Computed values

With hybrid DFT (HSE06), we obtain for La6Sb4O12Te3 in Fd-3m a calculated direct band gap of 1.12 eV, a calculated band-gap energy (incl. SOC) of 1.09 eV and a calculated lowest direct energy gap with spin–orbit effects of 1.09 eV.
With r²SCAN+U, we obtain for RbGdFeO3 in P21/m a 3d orbital population per Fe atom (occupied states) of 6.2, a normalized first moment of the occupied Fe 3d projected density of states about the VBM of -4.04 eV, a 2p orbital population per O atom (occupied states) of 5.1 and a normalized first moment of the occupied O 2p projected density of states about the VBM of -3.30 eV.
With r²SCAN+rVV10 shifted to the HSE06 gap, we obtain for KAgLaCl5 in C2/c a principal index of refraction at λ = 589 nm with vibration direction 28° from c of 1.72, an index of refraction at 45° to the a-axis for a wavelength of 589 nm of 1.76 and a refractive index at 589 nm for light polarized along b of 1.76.
Calculations on Fr2MnVS4 in C2/c, No. 15 with r²SCAN+rVV10 yield a formation energy of -1.32 eV/atom.
With hybrid DFT (HSE06), we obtain for alluaudite-type KCu4(AsO4)3 a maximum absolute local magnetic moment on Cu (atomic-sphere integration) of 0.79 Bohr magnetons.
With DFT (r2SCAN), we obtain for Y2MgPd2 in Immm, No. 71 a formation energy of -0.74 eV/atom.
Calculations on RbCeAuS3 in Cmcm, No. 63 with r²SCAN+rVV10 yield an atomic volume of 25.7 A^3/atom.
With r²SCAN+rVV10, we obtain for RuBi4Cl2 in I4/m, No. 87 an average QTAIM atomic volume of Ru of 18.5 Å³, an average QTAIM atomic volume of Bi of 30.7 Å³ and an average QTAIM atomic volume of Cl of 33.1 Å³.
With DFT (r2SCAN), we obtain for UCo6Ge6 in P6/mmm, No. 191 a ħω_p (intraband, unscreened) of 3.01 eV, a minimum unscreened plasma energy over polarizations of 1.77 eV, a lowest bulk plasmon energy of 19.26 eV, a solar absorptance α_s (opaque) of 46 %, a daylight transmittance of a 10 nm film of 25 % and a width of the photon-energy range with hyperbolic dispersion of 0.17 eV.
With r²SCAN + spin-orbit coupling, we obtain for Li8Sb2S in Immm a valence-band spin splitting Δ_v of 0.00 meV, a spin-splitting coefficient α_VB of 0.00 eV Å, a spin splitting of the conduction band of 0.00 meV and a spin-splitting coefficient α for conduction electrons of 0.00 eV Å.
Calculations on MnCr2TeO8 in Cmmm, No. 65 with r²SCAN+U yield a net spin moment of 0.00 μ_B/atom.
With DFT (r2SCAN), we obtain for Ba6Ga5O in R-3c, No. 167 an average partial charge on barium by Bader partitioning of 1.11 e, an average partial charge on gallium by Bader partitioning of -1.03 e and an average partial charge on oxygen by Bader partitioning of -1.48 e.
With DFT (r2SCAN), we obtain for La2WO4(TeO3)2 in C2/c an average QTAIM atomic volume of La of 18.2 Å³, an average QTAIM atomic volume of W of 9.3 Å³, an average QTAIM atomic volume of Te of 17.7 Å³ and an average QTAIM atomic volume of O of 14.0 Å³.
With r²SCAN shifted to the HSE06 gap, we obtain for Cs3Tl(SO4)2 in P-3m1, No. 164 a n_o(589 nm) of 1.67 and a n (E ∥ c, λ = 589 nm) of 1.68.
Calculations on RbNa2Te4 in C2/c, No. 15 with r²SCAN+rVV10 yield a N_5s(E_F) of Te in states/(eV·Te atom) of 0.015 and a N_5p(E_F) of Te in states/(eV·Te atom) of 0.56.
With DFT (r2SCAN), we obtain for ThTiSi3 in P63/mmc, No. 194 an ω_p of 3.30 eV, a v_F,rms of 3.84 ×10⁵ m/s, a bulk resistivity × electron mean free path of 19.7 ×10⁻¹⁶ Ω m², a lowest Drude plasma frequency of 2.85 eV, a plasma frequency along the direction where it is highest of 4.06 eV and a ρλ product along the best axis of 13.6 ×10⁻¹⁶ Ω m².
Calculations on Cr2MnIr9 in P-1, No. 2 with DFT (r2SCAN) yield a Cr–Ir nearest-neighbor distance of 2.65 Å, a closest Ir–Ir contact distance of 2.65 Å and a Mn–Ir nearest-neighbor distance of 2.67 Å.
With hybrid DFT (HSE06), we obtain for Ti3Ni4As4 in I-42m, No. 121 a calculated direct band gap of 1.31 eV and a calculated band-gap energy (incl. SOC) of 1.07 eV.
Calculations on Nb3SBrCl6 in P3m1, No. 156 with r²SCAN+rVV10 yield a Nb–S nearest-neighbor distance of 2.39 Å, a Nb–Cl nearest-neighbor distance of 2.41 Å and a Nb–Br nearest-neighbor distance of 2.78 Å.
With DFT (r2SCAN), we obtain for FeBe4Si in F-43m, No. 216 an energy above the ground-state hull of 0.0 meV/atom, an E_coh of 4.25 eV/atom and a density of 4.06 g cm⁻³.
With DFT (r2SCAN), we obtain for Li2TcO3 in C2/c a net spin moment of 0.00 μ_B/atom.
Calculations on PtInSn in F-43m, No. 216 with DFT (r2SCAN) yield an average QTAIM atomic volume of Pt of 25.2 Å³, an average QTAIM atomic volume of In of 19.3 Å³ and an average QTAIM atomic volume of Sn of 21.9 Å³.
With r²SCAN shifted to the HSE06 gap, we obtain for Mg2PBr in R-3m, No. 166 a calculated absorption onset relative to the band gap of 0.88 eV, a direct absorption edge (α = 10 μm⁻¹) of 3.65 eV, a linear absorption coefficient (direct transitions, 589 nm) of 0.00 per μm and a maximum theoretical PV efficiency for a 0.5-micrometer-thick absorber (direct absorption only) of 7.3 %.
With DFT (r2SCAN), we obtain for Tl(NO3)2 in P1 a hole effective mass at 23 degrees from the crystallographic a direction of 4.4 m_0, a hole effective mass m_h* at 10° to the [1−11] axis of 9.5 m_0 and a hole effective mass m_h* at 11° to the [1−1−1] axis of 37 m_0.
With DFT (r2SCAN), we obtain for Rh4In3Ga in P4/mmm, No. 123 (remark: metallic, and in good metals electrons carry most of the heat) a Pugh's ratio B/G of 2.56, a longitudinal sound velocity of 5.00 km/s, a transverse wave speed c_T of 2.54 km/s, an average sound velocity of 2.84 km/s, a Debye temperature of 338 K and a κ_L,min of 0.89 W/mK.
Calculations on Ti3Cu4In2 in P-3m1 with DFT (r2SCAN) yield an EFG V_zz (In) of -4.20 ×10²¹ V/m², an electric field gradient asymmetry η at the indium nucleus of 0.00, a size of the In NMR quadrupolar coupling C_Q of 78.4 MHz and a max. NQR freq. (In) of 13.1 MHz.
Calculations on Pd2HfTe3 in P21/m with r²SCAN+rVV10 yield an average QTAIM atomic volume of Pd of 19.3 Å³, an average QTAIM atomic volume of Hf of 14.2 Å³ and an average QTAIM atomic volume of Te of 33.4 Å³.
Calculations on BaSr2Au4 in I-42d, No. 122 with DFT (r2SCAN) yield a 5p orbital population per Ba atom (occupied states) of 6.0, a DOS-weighted average of E − E_F over occupied Ba 5p states of -14.12 eV, a 5d orbital population per Au atom (occupied states) of 9.9 and a DOS-weighted average of E − E_F over occupied Au 5d states of -4.52 eV.
Calculations on ScTi9N9 in P-1 with DFT (r2SCAN) yield a 3d orbital population per Sc atom (occupied states) of 1.6, a DOS-weighted average of E − E_F over occupied Sc 3d states of -4.31 eV, a 3d orbital population per Ti atom (occupied states) of 2.5, a DOS-weighted average of E − E_F over occupied Ti 3d states of -3.61 eV, a 2p orbital population per N atom (occupied states) of 4.2 and a DOS-weighted average of E − E_F over occupied N 2p states of -5.41 eV.
With DFT (r2SCAN), we obtain for Fe5Ir3 in Cmmm, No. 65 a 3d orbital population per Fe atom (occupied states) of 6.5, a DOS-weighted average of E − E_F over occupied Fe 3d states of -3.45 eV, a 5d orbital population per Ir atom (occupied states) of 8.1 and a DOS-weighted average of E − E_F over occupied Ir 5d states of -3.49 eV.
With DFT (r2SCAN), we obtain for Co2GaAl in Fm-3m, No. 225 a mean Co spin magnetic moment including the spin polarization it induces of 0.48 Bohr magnetons.
With DFT (r2SCAN), we obtain for LiYb2Cl5 in C2/c, No. 15 a calculated bandgap energy of 1.59 eV.